When a Ga atom (bonded to 4 O; 2.55 Å from the defect) at interstitial H (charge -1; as H on metal; nearest metals Zn at 1.6 Å, In at 1.8 Å, Ga at 2.5 Å, Zn at 3.0 Å and In at 3.2 Å) in InGaZnO4 quenched into the amorphous state at 270 K ps⁻¹ is calculated with HSE06 on r²SCAN geometries (remark: such values missed their lab check; a learned potential made the glass; usually not the lowest form at this charge), the quadrupole interaction constant C_Q of the ⁷¹Ga nucleus is 19.0 MHz.
We ran transition-state theory on ωB97M-V//r²SCAN+rVV10 on HfI4 adsorbed on a-Si3N4 surface bearing 4.3 NH2 groups and 4.3 NH groups per nm² (supercell area of 1.16 nm²) (remark: not checked against measurements; includes a surface proton's move; one patch of a glass that a learned potential made; the slab has a lower form) and found that its Arrhenius parameter E_a of molecular desorption at 250 °C is 2.41 eV, its log10(k_des/s⁻¹) for molecular desorption at 150 °C is -10.3, its log10(k_des/s⁻¹) for molecular desorption at 250 °C is -4.8, its log10(k_des/s⁻¹) for molecular desorption at 350 °C is -1.1 and its log10(k_des/s⁻¹) for molecular desorption at 450 °C is 1.6.
When a surface Al atom (bonded to 3 O, and to C of the adsorbate; 0.4 Å above the adsorbate-free surface's top heavy atom) beside intact adsorbed GaMe3 on clean α-Al2O3(0001) slab (areal coverage of 0.73 per square nanometer) is calculated with PBEsol ΔSCF on r²SCAN+rVV10 geometries (remark: its lab check passed, but had no case like this; its calibration, in a metal, may not carry over; at best metastable, as a reacted form is lower), the Al 2p3/2 XPS peak position on a binding-energy scale zeroed at the adsorbate-free surface's vacuum level and calibrated with one measured line is 78.54 eV.
When the gas-phase reaction BiEt3 + NH3 → BiEt2(NH2) + C2H6 is calculated with ωB97M-V//PBE0-D3(BJ) (remark: not checked against measurements; the barrier from the reactants' complex may be much higher), the apparent enthalpy barrier of the single step at 298 K, relative to infinitely separated reactants is 183.7 kJ mol⁻¹, the single-step Gibbs energy of the transition state relative to separated reactants at 298 K and 1 bar is 227 kJ mol⁻¹, the single-step Gibbs energy of the transition state relative to separated reactants at 500 K and 1 bar is 256 kJ mol⁻¹ and the single-step Gibbs energy of the transition state relative to separated reactants at 700 K and 1 bar is 285 kJ mol⁻¹.